[HSE] tin zirconium titanium oxide (Sn2ZrTiO6) [Fm-3m]: calculated direct gap Eg,dir = 2.693 eV
[PET-OMat-S (machine-learned potential)] molybdenum vanadium selenide (MoV3Se8) [C2/m], -0.8% isotropic strain within the (001) plane: average volume per atom = 19.2 Å3/atom